Simulation summary

## monoclinic NbWRuC<sub>3</sub> (space group Cm, no. 8)
PET-OMAD-S (machine-learned potential) results
remark: without LO-TO splitting
highest-frequency Γ mode without LO–TO splitting: 663 1/cm

## trigonal BeHg<sub>5</sub>Se<sub>4</sub>Te<sub>2</sub> (space group P3m1, no. 156)
HISS results
volume: 29 Å3/atom

## AlZnSn (space group P63mc)
DFT (LDA) results
calculated band gap: 0.0 eV

## Ta3Ga2B2 (space group Immm)
DFT-HSE06 results
volume: 13 Å3/atom

## tetragonal Al<sub>2</sub>TeSe<sub>4</sub> (space group I4/m, no. 87)
PET-OMAD-S (machine-learned potential) results
E<sub>f</sub>: -0.6 eV per atom

## monoclinic Ga<sub>3</sub>AlN<sub>3</sub>Sb (space group Cm, no. 8)
PET-MAD-S 1.6 (machine-learned potential) results
volume: 15 Å3/atom

## RuIr3 (space group I4/mmm)
r2SCAN+SOC results
volume: 14 Å3/atom

## Pb4Cd2Se3Te3 (space group Cm)
DFT-HSE06 results
E<sub>f</sub>: -0.5 eV per atom

## tetragonal AgPt<sub>2</sub>Zn (space group I-4m2, no. 119)
DFT-PBEsol results
volume: 15 Å3/atom

## Ca3ZnO (space group Pm-3m)
DFT-HSE06 results
calculated band gap: 0.0 eV

## Co5Al2In (space group I4/mmm)
WC results
remark: doubtful: it includes the strain energy of another functional's geometry
E<sub>f</sub>: -0.1 eV per atom

## monoclinic Ca<sub>2</sub>SnGeSe<sub>4</sub> (space group P2/m, no. 10)
DFT-PBEsol results
compression modulus: 55 GPa

## rhombohedral bismuth sulfide (space group R-3m, no. 166)
r2SCAN+D3(BJ) results
remark: without LO-TO splitting
highest-frequency Γ mode without LO–TO splitting: 270 1/cm

## rhombohedral B<sub>5</sub>PAs<sub>3</sub>Sb (space group R3m, no. 160)
GFN1-xTB (tight binding) results
softest optical mode frequency at q = 0 (negative if unstable): 73.70 1/cm

## In5GaAs3Bi3 (space group P3m1)
DFT (LDA) results
remark: doubtful: it includes the strain energy of another functional's geometry
E<sub>f</sub>: 0.0 eV per atom

## hexagonal magnesium nitride (space group P6<sub>3</sub>/mmc, no. 194)
LC-ωPBE results
calculated smallest valence-to-conduction band gap at the same k-point: 7.841 eV
expt.: Mg3N2 (anti-bixbyite, Ia-3): band gap = 2.8 eV

## orthorhombic silver(III) oxide (space group Fdd2, no. 43), +3% uniaxial strain along [001], other dimensions held
r2SCAN+D4+SOC results
strain-induced change in total energy: 2.914 meV per atom
σ (uniaxial, tension positive): 2.446 GPa

## tetragonal MgAl<sub>2</sub>Te<sub>4</sub> (space group P-42m, no. 111)
DFT-r2SCAN results
volume: 33 Å3/atom

## orthorhombic PtCu<sub>3</sub> (space group Cmmm, no. 65)
DFT-PBEsol results
density of states within about 0.2 eV of the Fermi energy: 0.356 states/eV per atom
Fermi velocity averaged over the Fermi surface: 6.608 10⁵ m/s
direction-averaged Drude plasma frequency: 6.286 eV
direction-averaged ρλ: 9.648 10⁻¹⁶ Ω m²

## hexagonal Zr<sub>3</sub>CuAl<sub>3</sub>Si<sub>2</sub> (space group P-62m, no. 189)
OFR2 results
remark: doubtful: it includes the strain energy of another functional's geometry
E<sub>f</sub>: -0.6 eV per atom

## trigonal KLiZnO<sub>2</sub> (space group P3m1, no. 156)
MACE-MPA-0 (machine-learned potential) results
C44: 34.35 GPa
VRH Poisson's ratio: 0.253
v<sub>L</sub> (polycrystal): 5.711 km s⁻¹
S-wave velocity of the polycrystalline material: 3.283 km s⁻¹
Debye temperature (elastic): 460.3 K

## Nb3MoRu2 (space group Cmmm), -0.75% biaxial strain in the (001) plane
DFT-HSE06 results
volume: 16 Å3/atom

## magnesium nickel gold nitride MgNi2AuN (space group P4/mmm)
DFT (LDA) results
remark: doubtful: it includes the strain energy of another functional's geometry
E<sub>f</sub>: -0.3 eV per atom

## tetragonal BeMgSn<sub>2</sub>P<sub>4</sub> (space group I-42m, no. 121), on the lattice of BeMgSn2As4
DFT-r2SCAN results
remark: without LO-TO splitting
highest-frequency Γ mode without LO–TO splitting: 434 1/cm

## tetragonal HfZrCu (space group I4mm, no. 107)
DFT-PBEsol results
volume: 18 Å3/atom

## tetragonal Cd<sub>2</sub>SiTe<sub>4</sub> (space group I-42m, no. 121)
DFT (LDA) results
E<sub>f</sub>: -0.2 eV per atom

## wurtzite aluminum arsenide, +1.2% uniaxial strain along [0001]
G0W0+BSE results
refractive index at 589 nm including excitonic effects: 3.241
expt.: unstrained AlAs (F-43m): refractive index = 2.95 (at 850 nm)

## triclinic Ga<sub>3</sub>AlInBi<sub>3</sub>Sb<sub>2</sub> (space group P1, no. 1)
PBEsol+D3(BJ) results
remark: doubtful: it includes the strain energy of another functional's geometry
E<sub>mix</sub> (ref. Ga<sub>3</sub>Al<sub>2</sub>Bi<sub>3</sub>Sb<sub>2</sub> and Ga<sub>3</sub>In<sub>2</sub>Bi<sub>3</sub>Sb<sub>2</sub>, both C2): 0.599 meV per atom

## orthorhombic Au<sub>2</sub>GeS<sub>3</sub> (space group Cmc2<sub>1</sub>, no. 36)
DFT-HSE06 results
calculated band gap: 2.0 eV

## Mo2TiS3Se3 (space group R3)
r2SCAN+rVV10 results
remark: without LO-TO splitting
highest-frequency Γ mode without LO–TO splitting: 400 1/cm

## orthorhombic Zr<sub>2</sub>BC (space group Amm2, no. 38)
DFT-PBEsol results
remark: without LO-TO splitting
highest-frequency Γ mode without LO–TO splitting: 562 1/cm

## NaNbS3 (space group R-3)
SOGGA11 results
remark: without LO-TO splitting
highest-frequency Γ mode without LO–TO splitting: 386 1/cm